Within DFT (PBE), Sr2ZrRuO6 (P4/mmm, #123) (under 10 GPa pressure) is found to have a V/N of 12.8 Å3/atom. An isolated sheet of Cr4S3OBr4 (isotropic in-plane strain of +2%) was studied in PBE+U, where its electron affinity (EA) equals 5.47 eV. Within PBE+U, K2MgCrF7 (Imma, #74) is found to have a lattice parameter a of 7.563 Å, a b of 10.65 Å and a lattice parameter c of 8.063 Å. MoSb (Pm-3m, #221) was studied in DFT (PBE), where its bulk modulus B equals 161 GPa.